Simulation summary

Calculations on slip by 1/2[1-10] on the (110) plane in GaSb [F-43m, no. 216] with r2SCAN (remark: not checked against measurements) yield a unstable stacking fault energy (also relaxed sideways) of 1173 mJ/m² and a fraction of the slip at the energy's maximum (also relaxed sideways) of 0.5.
Calculations on slip by [001] on (110) in CuBe [Pm-3m] with RPBE on r2SCAN geometries (remark: not checked against measurements; the true top may lie between two points) yield a unstable stacking fault energy (also relaxed sideways) of 648 mJ/m².
Calculations on slip by 1/3[-12-10] on the (10-10) plane in InN [P6_3mc, no. 186] (n-type with n = 10×10²⁰ /cm³, glide between planes spaced 2.05 Å) with LDA on r2SCAN geometries (remark: not checked against measurements) yield a unstable stacking fault energy (relaxed only along the normal) of 1457 mJ/m².
Calculations on slip by 1/3[-1100] on the (0001) plane in SiC [P6_3mc, no. 186] (4H crystal, shear across the narrowly spaced glide-set layers) with PBEsol on r2SCAN geometries (remark: not checked against measurements) yield a unstable stacking fault energy (relaxed only along the normal) of 3001 mJ/m² and a fault energy after the whole slip (relaxed only along the normal) of 20.0 mJ/m².
Calculations on slip by 1/2[1-10] on the (110) plane in MgO [Fm-3m, no. 225] (2% in-plane biaxial tension (strain)) with PBEsol on r2SCAN geometries (remark: not checked against measurements) yield a unstable stacking fault energy (relaxed only along the normal) of 896 mJ/m².
Calculations on slip by 1/2[1-10] on the (111) plane in InAs [F-43m, no. 216] (shuffle-type slip, 2×10²⁰ e⁻/cm³ of free carriers) with HSE06 on r2SCAN geometries (remark: not checked against measurements; the cell has little or no gap) yield a unstable stacking fault energy (relaxed only along the normal) of 883 mJ/m².
With LDA on r2SCAN geometries, we obtain for slip by 1/3[2-1-10] on the (0001) plane in GaN [P6_3mc, no. 186] (cut between bilayers, i.e. shuffle set) (remark: not checked against measurements) a unstable stacking fault energy (relaxed only along the normal) of 2503 mJ/m².
Calculations on slip by 1/2[1-11] on the (110) plane in MoSi2 [I4/mmm, no. 139] (slip between atomic layers 2.20 Å apart, 3% compression along the plane normal, energies as enthalpies at fixed normal stress) with RPBE on r2SCAN geometries (remark: not checked against measurements) yield a unstable stacking fault energy (also relaxed sideways) of 2081 mJ/m².
With r2SCAN, we obtain for slip by 1/2[11-1] on the (112) plane in Mo [Im-3m, no. 229] (remark: not checked against measurements) a unstable stacking fault energy (relaxed only along the normal) of 1591 mJ/m², a fraction of the slip at the energy's maximum (relaxed only along the normal) of 0.43 and a greatest restoring stress (relaxed only along the normal) of 23.70 GPa.
Calculations on slip by 1/2[1-10] on the (111) plane in Ge [Fd-3m, no. 227] (shuffle-type slip, 2×10²⁰ e⁻/cm³ of free carriers) with LDA on r2SCAN geometries (remark: not checked against measurements) yield a unstable stacking fault energy (relaxed only along the normal) of 1195 mJ/m².
With LDA on r2SCAN geometries, we obtain for slip by 1/2[1-10] on the (111) plane in PbTe [Fm-3m, no. 225] (remark: not checked against measurements; the crystal is soft or unstable, so it depends on the cell's height) a unstable stacking fault energy (also relaxed sideways) of 355 mJ/m².
With r2SCAN, we obtain for slip by 1/2[1-10] on the (111) plane in ScAl3 [Pm-3m, no. 221] (interplanar spacing at the slip plane 2.34 Å, 2% biaxial tensile strain in the slip plane) (remark: not checked against measurements) a unstable stacking fault energy (relaxed only along the normal) of 1037 mJ/m², a fraction of the slip at the energy's maximum (relaxed only along the normal) of 0.6, a greatest restoring stress (relaxed only along the normal) of 9.80 GPa and a fault energy after the whole slip (relaxed only along the normal) of 607 mJ/m².
Calculations on slip by 1/2[1-10] on the (111) plane in BN [F-43m, no. 216] (shuffle set, p = 2×10²⁰ cm⁻³) with PBEsol on r2SCAN geometries (remark: not checked against measurements) yield a unstable stacking fault energy (also relaxed sideways) of 6562 mJ/m².
Calculations on slip by 1/2[1-10] on the (111) plane in GaP [F-43m, no. 216] (shuffle set, 3% compressive strain normal to the slip plane, including work against the constant normal stress) with r2SCAN (remark: not checked against measurements) yield a unstable stacking fault energy (relaxed only along the normal) of 1606 mJ/m², a fraction of the slip at the energy's maximum (relaxed only along the normal) of 0.5 and a greatest restoring stress (relaxed only along the normal) of 14.12 GPa.
With LDA on r2SCAN geometries, we obtain for slip by 1/6[11-2] on the (111) plane in GaAs [F-43m, no. 216] (glide set, ε_zz = +3% with z normal to the slip plane, energies as enthalpies at the resulting constant σ_zz) (remark: not checked against measurements) a unstable stacking fault energy (relaxed only along the normal) of 1228 mJ/m² and a fault energy after the whole slip (relaxed only along the normal) of 40.3 mJ/m².
With RPBE on r2SCAN geometries, we obtain for slip by 1/3[-12-10] on the (10-11) plane in Hf [P6_3/mmc, no. 194] (remark: not checked against measurements) a unstable stacking fault energy (also relaxed sideways) of 786 mJ/m².
Calculations on slip by 1/2[1-10] on the (111) plane in AlTi [P4/mmm, no. 123] with r2SCAN (remark: not checked against measurements; a lower, probably false magnetic state was set aside) yield a unstable stacking fault energy (relaxed only along the normal) of 990 mJ/m² and a fraction of the slip at the energy's maximum (relaxed only along the normal) of 0.5.
With PBEsol on r2SCAN geometries, we obtain for slip by 1/3[-12-10] on the (10-10) plane in AlN [P6_3mc, no. 186] (interplanar spacing at the slip plane 1.82 Å, 3% tensile strain normal to the slip plane, work against the constant normal stress included) (remark: not checked against measurements) a unstable stacking fault energy (relaxed only along the normal) of 2260 mJ/m².
With PBEsol on r2SCAN geometries, we obtain for slip by 1/6[11-2] on (111) in InSb [F-43m] (in the glide set, under 3% compressive strain along the plane's normal, counting the work against that constant stress) (remark: not checked against measurements) a unstable stacking fault energy (relaxed only along the normal) of 993 mJ/m² and a fault energy after the whole slip (relaxed only along the normal) of 40.8 mJ/m².
Calculations on [10-1](010) slip in ZrSi2 [Cmcm, no. 63] (slip between adjacent atomic layers 1.54 Å apart, cell setting with c < a < b) with PBEsol on r2SCAN geometries (remark: not checked against measurements) yield a unstable stacking fault energy (relaxed only along the normal) of 1715 mJ/m².
With PBEsol on r2SCAN geometries, we obtain for slip by [100] on (001) in WSi2 [I4/mmm] (between atomic planes 1.32 Å apart) (remark: not checked against measurements) a unstable stacking fault energy (relaxed only along the normal) of 3389 mJ/m².
With PBEsol on r2SCAN geometries, we obtain for slip by 1/6[11-2] on the (111) plane in BAs [F-43m, no. 216] (glide set, p-type, free carriers 10×10²⁰ /cm³) (remark: not checked against measurements) a unstable stacking fault energy (relaxed only along the normal) of 2078 mJ/m² and a fault energy after the whole slip (relaxed only along the normal) of 27.9 mJ/m².
Calculations on slip by 1/6[11-2] on the (111) plane in C [Fd-3m, no. 227] (glide set, p-type, free carriers 10×10²⁰ /cm³) with LDA on r2SCAN geometries (remark: not checked against measurements) yield a unstable stacking fault energy (relaxed only along the normal) of 5252 mJ/m² and a fault energy after the whole slip (relaxed only along the normal) of 261 mJ/m².
Calculations on slip by 1/3[-12-10] on the (10-10) plane in Ru [P6_3/mmc, no. 194] (2% in-plane biaxial tension (strain)) with r2SCAN (remark: not checked against measurements) yield a unstable stacking fault energy (also relaxed sideways) of 1196 mJ/m² and a fraction of the slip at the energy's maximum (also relaxed sideways) of 0.34.
Calculations on slip by 1/3[1-100] on the (0001) plane in Re [P6_3/mmc, no. 194] (2% in-plane biaxial tension (strain)) with r2SCAN (remark: not checked against measurements) yield a unstable stacking fault energy (relaxed only along the normal) of 580 mJ/m², a fraction of the slip at the energy's maximum (relaxed only along the normal) of 0.6, a greatest restoring stress (relaxed only along the normal) of 8.74 GPa and a fault energy after the whole slip (relaxed only along the normal) of 197 mJ/m².
Calculations on [001](110) slip in GeO2 [P4_2/mnm, no. 136] (interplanar spacing 0.70 Å at the slip plane) with LDA on r2SCAN geometries (remark: not checked against measurements) yield a unstable stacking fault energy (relaxed only along the normal) of 2286 mJ/m².
With LDA on r2SCAN geometries, we obtain for [0001](10-10) slip in CdSe [P6_3mc, no. 186] (interplanar spacing 2.51 Å at the slip plane) (remark: not checked against measurements; a relaxation didn't converge; the crystal came apart on this path, so it's no barrier to slip) a unstable stacking fault energy (relaxed only along the normal) of 1147 mJ/m².
Calculations on slip by 1/6[11-2] on the (111) plane in Ir [Fm-3m, no. 225] (stretched by 3% perpendicular to the plane, with the work term for that constant stress included) with r2SCAN (remark: not checked against measurements) yield a unstable stacking fault energy (relaxed only along the normal) of 576 mJ/m², a fraction of the slip at the energy's maximum (relaxed only along the normal) of 0.6, a greatest restoring stress (relaxed only along the normal) of 10.10 GPa and a fault energy after the whole slip (relaxed only along the normal) of 397 mJ/m².
With RPBE on r2SCAN geometries, we obtain for [010](001) slip in NiSi [Pnma, no. 62] (glide-plane interlayer distance 0.93 Å, b the shortest and c the longest cell axis) (remark: not checked against measurements) a unstable stacking fault energy (also relaxed sideways) of 1274 mJ/m².
Calculations on slip by 1/2[1-10] on the (111) plane in CdTe [F-43m, no. 216] (shuffle set, p = 2×10²⁰ cm⁻³) with LDA on r2SCAN geometries (remark: not checked against measurements) yield a unstable stacking fault energy (relaxed only along the normal) of 485 mJ/m².
With r2SCAN, we obtain for slip by 1/3[-1-123] on the (11-22) plane in Sc [P6_3/mmc, no. 194] (remark: not checked against measurements) a unstable stacking fault energy (relaxed only along the normal) of 856 mJ/m², a fraction of the slip at the energy's maximum (relaxed only along the normal) of 0.69 and a greatest restoring stress (relaxed only along the normal) of 7.89 GPa.
Calculations on slip by 1/2[1-10] on (111) in Ni3Si [Pm-3m] (between atomic planes 2.00 Å apart) with RPBE on r2SCAN geometries (remark: not checked against measurements) yield a unstable stacking fault energy (also relaxed sideways) of 781 mJ/m².